Simulation summary

[r²SCAN ΔSCF] amorphous form of InGaZnO₄, In atom (neighbours O at 1.99, 2.02, 2.07 and 2.23 Å; nearest metal Zn at 2.97 Å; 2.47 Å from the defect) at an O vacancy (charge +2; the missing O was bonded to 1 In, 1 Ga and 1 Zn; nearest metals Ga at 2.1 Å, Zn at 2.1 Å, In at 2.5 Å, Ga at 3.0 Å and Zn at 3.4 Å) (remark: not checked against measurements; a learned potential made the glass; without the cell's charged background, about 0.2 eV higher per unit of positive charge): In 3d XPS binding energy shift vs. the mean over In atoms in the defect-free film = 0.25 eV
[LAK ΔSCF on r²SCAN geometries] amorphous In-Ga-Zn oxide (In:Ga:Zn = 2:1:1), In atom (neighbours O at 2.06, 2.09, 2.10, 2.22 and 2.35 Å; nearest metal Ga at 3.12 Å), defect-free, quenched sample 4 (remark: not checked against measurements; a learned potential made the glass): In 3d XPS binding energy shift vs. the mean over In atoms in the defect-free film = 0.12 eV
[HSE06 ΔSCF on r²SCAN geometries] amorphous multicomponent oxide with In, Ga and Zn cations in a mole ratio of 4:2:3, In atom (neighbours O at 2.10, 2.21, 2.25 and 2.32 Å; H at 1.75 Å; nearest metal Ga at 3.06 Å; 1.75 Å from the defect) at interstitial H (charge -1; as H on metal; nearest metals In at 1.7 Å, In at 2.1 Å, Zn at 2.9 Å, Ga at 3.0 Å and In at 3.1 Å) (remark: not checked against measurements; a learned potential made the glass; usually not the lowest form at this charge; without the cell's charged background, about 0.2 eV higher per unit of positive charge): In 3d XPS binding energy shift vs. the mean over In atoms in the defect-free film = -0.05 eV
[r²SCAN ΔSCF] amorphous oxide of In and Ga in the atomic ratio 3:1, metal with a share of the trapped electrons at interstitial H (charge -1; with two electrons trapped on metals) (remark: not checked against measurements; a learned potential made the glass; without the cell's charged background, about 0.2 eV higher per unit of positive charge; most sites may ionize in a larger cell; some sites aren't minima in HSE06; some sites include a lasting rearrangement of the glass; most sites are probably less stable than at charge +1): In 3d core-level shift (CLS) averaged over 25 In sites and referenced to the mean In binding energy in the defect-free film = -0.47 eV, lower end of the range of In 3d binding-energy shifts ΔEb at 25 In sites (zero at the In mean of the film without defects) = -0.92 eV, XPS binding-energy shift of In 3d from the indium average in the defect-free film (highest value among 25 sites where the probed atom is In) = -0.04 eV, mean In 3d core-level binding-energy shift over the 5 sites bonded to 3 O (relative to the In mean in the defect-free film) = -0.45 eV, mean In 3d core-level binding-energy shift over the 13 sites bonded to 4 O (relative to the In mean in the defect-free film) = -0.42 eV, mean In 3d core-level binding-energy shift over the 7 sites bonded to 5 O (relative to the In mean in the defect-free film) = -0.58 eV
[r²SCAN ΔSCF] amorphous In-Ga-Zn oxide (In:Ga:Zn = 5:1:6), In atom (neighbours O at 2.11, 2.13, 2.16, 2.19 and 2.21 Å; nearest metal Zn at 3.17 Å; 2.5 Å from the defect) at interstitial H (charge +1; as a hydroxyl; nearest metals Zn at 2.5 Å, In at 2.5 Å, Ga at 2.6 Å, Zn at 2.7 Å and Zn at 3.0 Å) (remark: not checked against measurements; a learned potential made the glass; includes a lasting rearrangement of the glass; without the cell's charged background, about 0.2 eV higher per unit of positive charge): In 3d XPS binding energy shift vs. the mean over In atoms in the defect-free film = 0.53 eV
[HSE06 ΔSCF on r²SCAN geometries] amorphous multicomponent oxide with In, Ga and Zn cations in a mole ratio of 1:3:6, In atom (neighbours O at 2.03, 2.14, 2.34 and 2.59 Å; H at 1.73 Å; nearest metal Zn at 3.16 Å; 1.73 Å from the defect) at an O vacancy holding one H (charge -1; as H on metal; the missing O was bonded to 1 In and 2 Zn; nearest metals Zn at 1.8 Å, In at 2.1 Å, Zn at 2.8 Å, Zn at 2.8 Å and Zn at 3.0 Å) (remark: not checked against measurements; a learned potential made the glass; it may ionize in a larger cell; metals trap two of the electrons, and in HSE06 such forms are almost never as stable as charge +1; without the cell's charged background, about 0.2 eV higher per unit of positive charge): In 3d XPS binding energy shift vs. the mean over In atoms in the defect-free film = 0.03 eV
[HSE06 ΔSCF on r²SCAN geometries] amorphous multicomponent oxide with In, Ga and Zn cations in a mole ratio of 4:1:1, In atom (neighbours O at 2.09, 2.10, 2.12, 2.16 and 2.22 Å; nearest metal Zn at 3.12 Å; 2.29 Å from the defect) at an O vacancy (charge +2; the missing O was bonded to 4 In; nearest metals In at 2.3 Å, In at 2.3 Å, In at 2.5 Å, In at 2.6 Å and Ga at 3.7 Å) (remark: not checked against measurements; a learned potential made the glass; without the cell's charged background, about 0.2 eV higher per unit of positive charge): In 3d XPS binding energy shift vs. the mean over In atoms in the defect-free film = 0.48 eV
[HSE06 ΔSCF on r²SCAN geometries] cubic In₂O₃, N–H complex (N_O–Hᵢ), charge 0, atom: In with 5 O at 2.14 to 2.28 Å and 1 N at 2.20 Å, 2.2 Å from the defect (remark: such values missed their lab check, which had only other elements): In 3d XPS chemical shift vs. the equivalent site in the defect-free crystal = -0.20 eV, In 3d core-level shift with respect to the site-averaged pristine bulk value = -0.19 eV
[r²SCAN ΔSCF] amorphous oxide of In and Ga in the atomic ratio 2:1, In atom (neighbours O at 2.15, 2.16, 2.22, 2.33, 2.38 and 2.63 Å; H at 1.82 Å; nearest metal Ga at 3.12 Å; 1.82 Å from the defect) at an O vacancy holding one H (charge +1; as H on metal; the missing O was bonded to 2 In and 1 Ga; nearest metals In at 2.0 Å, In at 2.1 Å, Ga at 2.8 Å, In at 3.1 Å and Ga at 3.2 Å) (remark: not checked against measurements; a learned potential made the glass; includes a lasting rearrangement of the glass; without the cell's charged background, about 0.2 eV higher per unit of positive charge): In 3d XPS binding energy shift vs. the mean over In atoms in the defect-free film = -0.30 eV
[r²SCAN ΔSCF] amorphous multicomponent oxide with In, Ga and Zn cations in a mole ratio of 2:1:3, In atom (neighbours O at 2.05, 2.12, 2.13, 2.17 and 2.22 Å; nearest metal Zn at 2.92 Å; 2.35 Å from the defect) at an O vacancy (charge +2; the missing O was bonded to 2 In and 1 Zn; nearest metals Zn at 2.1 Å, In at 2.2 Å, In at 2.3 Å, In at 3.3 Å and Zn at 3.5 Å) (remark: not checked against measurements; a learned potential made the glass; without the cell's charged background, about 0.2 eV higher per unit of positive charge): In 3d XPS binding energy shift vs. the mean over In atoms in the defect-free film = -0.10 eV
[HSE06 ΔSCF on r²SCAN geometries] amorphous multicomponent oxide with In, Ga and Zn cations in a mole ratio of 10:1:1, In atom (with a share of the trapped electrons; neighbours O at 2.13, 2.15, 2.18 and 2.59 Å; nearest metal In at 2.91 Å; 4.44 Å from the defect) at interstitial H (charge -1; as a hydroxyl; nearest metals Ga at 2.4 Å, In at 2.4 Å, Zn at 2.6 Å, In at 2.8 Å and In at 3.1 Å) (remark: not checked against measurements; a learned potential made the glass; metals trap two of the electrons, and in HSE06 such forms are almost never as stable as charge +1; includes a lasting rearrangement of the glass; without the cell's charged background, about 0.2 eV higher per unit of positive charge): In 3d XPS binding energy shift vs. the mean over In atoms in the defect-free film = -0.24 eV
[r²SCAN ΔSCF] amorphous oxide of In and Zn in the atomic ratio 1:1, In atom (neighbours O at 2.05, 2.07, 2.09 and 2.10 Å; nearest metal Zn at 3.12 Å; 2.29 Å from the defect) at an O vacancy (charge +2; the missing O was bonded to 2 In and 2 Zn; nearest metals Zn at 2.1 Å, In at 2.3 Å, In at 2.5 Å, Zn at 3.0 Å and Zn at 3.1 Å) (remark: not checked against measurements; a learned potential made the glass; without the cell's charged background, about 0.2 eV higher per unit of positive charge): In 3d XPS binding energy shift vs. the mean over In atoms in the defect-free film = 0.37 eV